Simulation summary

[r2SCAN on r2SCAN+rVV10 geometries] clean Al(111) surface, surface Al atom (bonded to 8 Al, and to O of the adsorbate; 0.3 Å above the adsorbate-free surface's top heavy atom) beside intact adsorbed acetylacetone (enol), adsorbed at an areal density of 0.91/nm²: Bader charge of Al (ground state) = 0.77 e, Bader charge of Al (with the core hole, counting its charge) = -0.45 e
[ωB97M-V/C-PCM//B3LYP-D4] the aqueous cleavage of the Si-N bond of Si(OH)3-NH2 (a cluster model of silicon nitride) by water (helped by HF), 3 further explicit waters, etchant at 1 mol/L, an alternative to the lowest path found, associative path (remark: this method missed its lab check; ωB97M-V's Si-N barriers are far below those from measured etch rates): Gibbs energy barrier at 25 °C (largest rise from the reactants or any minimum reached first) = 50.8 kJ/mol
[HSE06] beta-Ga₂O₃ (C2/m, #12), N-vacancy pair (N_O–Vac_Ga), defect charge +3, electron spin 1/2, Ga site with 4 bonds to O averaging 1.84 Å plus O site with 3 bonds to Ga averaging 1.91 Å, symmetry close to Cs: net spin on all the Ga atoms = 0.02 electrons, net spin on all the N atoms = 0.49 electrons, net spin on all the O atoms = 0.49 electrons
[HSE06 ΔSCF] Si(111) with an overlayer of SiO₂ (model 2), O atom (bonded to 2 Si at 1.62 to 1.66 Å with an angle of 126°; 0.1 Å into the Si from the interface) in a stack (remark: atoms' shifts narrowly missed their lab check; one small model of the interface; includes this model's interface dipole): core-level O 1s binding-energy shift (relative to the mean line inside the amorphous SiO2) = -1.32 eV